Calculated properties

cubic TiRh₈Cu₃Sn₄ (space group Pm-3m) (element: Sn) was studied in r2SCAN, harmonic, where its single-axis r.m.s. atomic displacement √⟨u²⟩ of Sn at T = 298 K (r2SCAN meta-GGA) equals 0.068 Å. Within r2SCAN, harmonic, tetragonal Hf₂RuPdSn₂ (space group P-4m2) (element: Sn) is found to have a single-axis r.m.s. atomic displacement √⟨u²⟩ of Sn at T = 298 K (r2SCAN meta-GGA) of 0.076 Å.